Computed values

Cs2RbPb3I9 (P-3m1) by revPBE (remark: doubtful: it includes the strain energy of another functional's geometry) → ΔE_f -1.06 eV/atom